Calculated properties

ordered CsZnSb0.5P0.5 in Pmma, orthorhombic
functional: PET-OMAD-S (machine-learned potential)
relative energy taking the P-6m2 atomic ordering with 0% unlike-species pairs as zero: -35.54 meV per atom

Ba2Cu2BiAs in Pmma
functional: SOGGA
remark: doubtful: it includes the strain energy of another functional's geometry
relative energy taking the P-6m2 atomic ordering with 0% unlike-species pairs as zero: -12.51 meV per atom